At the a dielectric-dependent hybrid + SOC level, the BaZrO3/Sr0.5Pb0.5HfO3 interface, (001) orientation, at the in-plane lattice constant of Sr0.5Pb0.5HfO3 (remark: this method failed a lab check: barrier for electrons) shows a ΔEc (Sr0.5Pb0.5HfO3 relative to BaZrO3) of 0.119 eV.
At the HSE06 + SOC level, the AlGaSb (Al content 31.25%)/AlGaSb (Al content 6.25%) interface, (001) orientation, at the in-plane lattice constant of GaSb shows a ΔEc (Al0.0625Ga0.9375Sb relative to Al0.3125Ga0.6875Sb) of -0.237 eV, a ΔEv (Al0.3125Ga0.6875Sb relative to Al0.0625Ga0.9375Sb) of -0.107 eV, a theoretical band gap Eg of Al0.3125Ga0.6875Sb of 0.984 eV and a theoretical band gap Eg of Al0.0625Ga0.9375Sb of 0.640 eV.
At the a dielectric-dependent hybrid + SOC level, the β-(Al0.375Ga0.625)2O3/β-Al1.5In0.25Ga0.25O3 interface, (001) orientation, at the in-plane lattice constant of β-Ga2O3 shows a ΔEc (β-Al1.5In0.25Ga0.25O3 relative to β-(Al0.375Ga0.625)2O3) of 0.240 eV, a theoretical band gap Eg of β-(Al0.375Ga0.625)2O3 of 5.714 eV and a theoretical band gap Eg of β-Al1.5In0.25Ga0.25O3 of 6.210 eV.
According to HSE06 + SOC, the AlGaP (Al content 93.75%)/AlAsP (P content 68.75%) interface, (110) orientation, at the in-plane lattice constant of GaP has a ΔEc (AlAs0.3125P0.6875 relative to Al0.9375Ga0.0625P) of -0.049 eV, a ΔEv (Al0.9375Ga0.0625P relative to AlAs0.3125P0.6875) of -0.268 eV, a theoretical band gap Eg of Al0.9375Ga0.0625P of 2.192 eV and a theoretical band gap Eg of AlAs0.3125P0.6875 of 1.875 eV.
According to a dielectric-dependent hybrid + SOC, the PbZr0.25Ti0.75O3/K0.5Na0.5TaO3 interface, (001) orientation, at the in-plane lattice constant of SrTiO3 (remark: this method failed a lab check: barrier for electrons) has a ΔEc (K0.5Na0.5TaO3 relative to PbZr0.25Ti0.75O3) of 0.264 eV.
At the a dielectric-dependent hybrid + SOC level, SrSnO3/KTa0.25Nb0.75O3 on NdScO3(001) (remark: this method failed a lab check: barrier for electrons) shows a ΔEc (KTa0.25Nb0.75O3 relative to SrSnO3) of -0.787 eV.
At the HSE06 + SOC level, the AlAs/InGaAs (In content 31.25%) interface, (001) orientation, at the in-plane lattice constant of GaAs shows a ΔEc (In0.3125Ga0.6875As relative to AlAs) of -0.401 eV, a ΔEv (AlAs relative to In0.3125Ga0.6875As) of -0.692 eV, a theoretical band gap Eg of AlAs of 1.971 eV and a theoretical band gap Eg of In0.3125Ga0.6875As of 0.878 eV.
At the HSE06 + SOC level, GaAs0.5Sb0.5/AlAs0.5Sb0.5 on GaP0.3125Sb0.6875(001) shows a ΔEc (AlAs0.5Sb0.5 relative to GaAs0.5Sb0.5) of 0.387 eV, a ΔEv (GaAs0.5Sb0.5 relative to AlAs0.5Sb0.5) of 0.462 eV, a theoretical band gap Eg of GaAs0.5Sb0.5 of 0.715 eV and a theoretical band gap Eg of AlAs0.5Sb0.5 of 1.565 eV.
According to HSE06 + SOC, the SiGe (Ge content 46.875%)/Si interface, (110) orientation, at the in-plane lattice constant of Si0.71875Ge0.28125 has a ΔEc (Si relative to Si0.53125Ge0.46875) of -0.227 eV, a ΔEv (Si0.53125Ge0.46875 relative to Si) of 0.366 eV, a theoretical band gap Eg of Si0.53125Ge0.46875 of 0.903 eV and a theoretical band gap Eg of Si of 1.042 eV.
According to HSE06 + SOC, Ge/In0.0625Al0.9375As on GaAs(110) (remark: this method failed a lab check: barrier for electrons) has a ΔEc (In0.0625Al0.9375As relative to Ge) of 0.030 eV.
According to a dielectric-dependent hybrid + SOC, the LaScO3/BaHf0.75Ge0.25O3 interface, (001) orientation, at the in-plane lattice constant of BaHf0.75Ge0.25O3 (remark: this method failed a lab check: barrier for electrons) has a ΔEc (BaHf0.75Ge0.25O3 relative to LaScO3) of -0.545 eV.
At the HSE06 + SOC level, the MgSSe (Se content 62.5%)/MgSeTe (Te content 12.5%) interface, (001) orientation, at the in-plane lattice constant of CdS shows a ΔEc (MgSe0.875Te0.125 relative to MgS0.375Se0.625) of -0.032 eV, a ΔEv (MgS0.375Se0.625 relative to MgSe0.875Te0.125) of -0.650 eV, a theoretical band gap Eg of MgS0.375Se0.625 of 3.710 eV and a theoretical band gap Eg of MgSe0.875Te0.125 of 3.028 eV.
According to a dielectric-dependent hybrid + SOC, the SrGeO3/K0.5Na0.5Ta0.25Nb0.75O3 interface, (001) orientation, at the in-plane lattice constant of SrTiO3 (remark: this method failed a lab check: barrier for electrons) has a ΔEc (K0.5Na0.5Ta0.25Nb0.75O3 relative to SrGeO3) of 0.868 eV.
At the HSE06 + SOC level, the InAs0.5P0.25Sb0.25/Al0.6875Ga0.3125As0.1875Sb0.8125 interface, (001) orientation, at the in-plane lattice constant of InAs shows a ΔEc (Al0.6875Ga0.3125As0.1875Sb0.8125 relative to InAs0.5P0.25Sb0.25) of 1.180 eV, a ΔEv (InAs0.5P0.25Sb0.25 relative to Al0.6875Ga0.3125As0.1875Sb0.8125) of -0.023 eV, a theoretical band gap Eg of InAs0.5P0.25Sb0.25 of 0.223 eV and a theoretical band gap Eg of Al0.6875Ga0.3125As0.1875Sb0.8125 of 1.379 eV.
According to HSE06 + SOC, the InAsP (P content 43.75%)/InAsP (P content 68.75%) interface, (110) orientation, at the in-plane lattice constant of InP has a ΔEc (InAs0.3125P0.6875 relative to InAs0.5625P0.4375) of 0.094 eV, a ΔEv (InAs0.5625P0.4375 relative to InAs0.3125P0.6875) of 0.158 eV, a theoretical band gap Eg of InAs0.5625P0.4375 of 0.791 eV and a theoretical band gap Eg of InAs0.3125P0.6875 of 1.043 eV.
At the HSE06 + SOC level, In0.5625Ga0.4375As/AlAs0.5Sb0.5 on AlAs0.5Sb0.5(110) shows a ΔEc (AlAs0.5Sb0.5 relative to In0.5625Ga0.4375As) of 0.948 eV, a ΔEv (In0.5625Ga0.4375As relative to AlAs0.5Sb0.5) of 0.072 eV, a theoretical band gap Eg of In0.5625Ga0.4375As of 0.556 eV and a theoretical band gap Eg of AlAs0.5Sb0.5 of 1.575 eV.
According to HSE06 + SOC, the Ge/SiGe (Ge content 75%) interface, (001) orientation, at the in-plane lattice constant of Si0.125Ge0.875 has a ΔEc (Si0.25Ge0.75 relative to Ge) of -0.056 eV, a ΔEv (Ge relative to Si0.25Ge0.75) of 0.206 eV, a theoretical band gap Eg of Ge of 0.707 eV and a theoretical band gap Eg of Si0.25Ge0.75 of 0.857 eV.
According to a dielectric-dependent hybrid + SOC, β-Al1.5Ga0.5O3/β-Al0.5Ga1.5O3 on β-Al0.5Ga1.5O3(001) has a ΔEc (β-Al0.5Ga1.5O3 relative to β-Al1.5Ga0.5O3) of -0.936 eV, a theoretical band gap Eg of β-Al1.5Ga0.5O3 of 6.753 eV and a theoretical band gap Eg of β-Al0.5Ga1.5O3 of 5.547 eV.
According to HSE06 + SOC, AlAs/GaAs on GaAs0.8125P0.1875(001) has a ΔEc (GaAs relative to AlAs) of 0.034 eV, a ΔEv (AlAs relative to GaAs) of -0.596 eV, a theoretical band gap Eg of AlAs of 1.910 eV and a theoretical band gap Eg of GaAs of 1.348 eV. In experiments on the interface of AlAs with GaAs, the valence band offset is 0.55 eV (GaAs's edge is the higher, approximate, (001) superlattice, photoluminescence). In experiments on the interface of GaAs with AlAs, the conduction band offset is 0.29 eV (AlAs's edge is the higher, 300 K).
At the HSE06 + SOC level, the InGaSb (In content 6.25%)/AlGaSb (Al content 68.75%) interface, (001) orientation, at the in-plane lattice constant of InAs shows a ΔEc (Al0.6875Ga0.3125Sb relative to In0.0625Ga0.9375Sb) of 0.458 eV, a ΔEv (In0.0625Ga0.9375Sb relative to Al0.6875Ga0.3125Sb) of 0.324 eV, a theoretical band gap Eg of In0.0625Ga0.9375Sb of 0.516 eV and a theoretical band gap Eg of Al0.6875Ga0.3125Sb of 1.298 eV.
According to HSE06 + SOC, the AlGaSb (Al content 56.25%)/Zn0.1875Cd0.8125Se0.75Te0.25 interface, (110) orientation, at the in-plane lattice constant of GaSb (remark: this method failed a lab check: barrier for electrons) has a ΔEc (Zn0.1875Cd0.8125Se0.75Te0.25 relative to Al0.5625Ga0.4375Sb) of -0.947 eV.
At the HSE06 + SOC level, the AlAsSb (Sb content 18.75%)/InGaP (In content 56.25%) interface, (001) orientation, at the in-plane lattice constant of GaP0.5625Sb0.4375 shows a ΔEc (In0.5625Ga0.4375P relative to AlAs0.8125Sb0.1875) of -0.118 eV, a ΔEv (AlAs0.8125Sb0.1875 relative to In0.5625Ga0.4375P) of 0.199 eV, a theoretical band gap Eg of AlAs0.8125Sb0.1875 of 1.648 eV and a theoretical band gap Eg of In0.5625Ga0.4375P of 1.729 eV.
At the HSE06 + SOC level, the AlGaP (Al content 81.25%)/GaAsP (P content 62.5%) interface, (001) orientation, at the in-plane lattice constant of GaP shows a ΔEc (GaAs0.375P0.625 relative to Al0.8125Ga0.1875P) of 0.479 eV, a ΔEv (Al0.8125Ga0.1875P relative to GaAs0.375P0.625) of -0.798 eV, a theoretical band gap Eg of Al0.8125Ga0.1875P of 2.208 eV and a theoretical band gap Eg of GaAs0.375P0.625 of 1.890 eV.
At the HSE06 + SOC level, the In0.4375Al0.5625As0.5625P0.4375/In0.6875Ga0.3125As0.3125P0.6875 interface, (001) orientation, at the in-plane lattice constant of GaAs shows a ΔEc (In0.6875Ga0.3125As0.3125P0.6875 relative to In0.4375Al0.5625As0.5625P0.4375) of -0.375 eV, a ΔEv (In0.4375Al0.5625As0.5625P0.4375 relative to In0.6875Ga0.3125As0.3125P0.6875) of -0.265 eV, a theoretical band gap Eg of In0.4375Al0.5625As0.5625P0.4375 of 1.926 eV and a theoretical band gap Eg of In0.6875Ga0.3125As0.3125P0.6875 of 1.287 eV.